Computed values

| Crystal | Case | Theory | Remark | High-temperature end of the ALD window for a scan from 50 to 400 °C [°C] |
|---|---|---|---|---|
| thermal ALD of Pt on Pt(111) from Pt(CH2CHCH2)2, then NH3, then H2 | doses: 10 Pa for 2 s then 100 Pa for 10 s then 100 Pa for 10 s, with 5 s purges | a mean-field microkinetic model on rev-vdW-DF2 (worse than guessing on published processes) | this model missed its lab check; the precursor already loosens a ligand as it lands; the model has no sink for the precursor's carbon, so any that stays limits growth; no sign that the precursor is stable; the precursor may go on decomposing, so the real window may end far lower; the film may be impure; near this end, growth that counts as self-limited may still rise with the dose | 325 |
| thermal ALD of rhodium films on Rh(100) from the β-diketonate precursor Rh(acac)(CO)2 with O3 as the second reactant | doses: 10 Pa for 2 s then 100 Pa for 10 s, with 5 s purges, acac: acetylacetonate | a mean-field microkinetic model on rev-vdW-DF2 (worse than guessing on published processes) | this model missed its lab check; the model has no sink for the precursor's carbon, so any that stays limits growth; no sign that the precursor is stable; saturation is unsure, as dense layers rebuild the surface; the precursor may go on decomposing, so the real window may end far lower; the film may be impure | 400 |
| thermal ALD recipe for Ni on Ni(111) (Ni(acac)2 dose, purge, NH3 dose, purge) | doses: 10 Pa for 2 s then 100 Pa for 10 s, with 5 s purges, acac: acetylacetonate | a mean-field microkinetic model on r2SCAN+rVV10//rev-vdW-DF2 (worse than guessing on published processes) | this model missed its lab check; the model has no sink for the precursor's carbon, so any that stays limits growth; no sign that the precursor is stable; saturation is unsure, as dense layers rebuild the surface | 400 |